Computed values

Within r2SCAN linear response, Monte Carlo, Co2MnSn (Fm-3m) (transition: Curie) is found to have a Curie temperature from linear-response exchange parameters of 941 K. Experimentally, it has a Curie temperature of 811 K (Heusler).